First-principles data

Crystal & Symmetry & System & Functional & Result \\
\hline
Ni₆Zn₂N(111) slab & Fm3̄m & 8.3 Å thick film & r2SCAN+rVV10 & D(E) averaged from about 0.2 eV below to about 0.2 eV above EF 0.515 states/eV per atom \\
ScHf₅N₆ & C2/m & phosphorus at the nitrogen position (P_N) (site 1 of 2), 1 out of 18 & PBEsol & substitutional energy 3.56 eV \\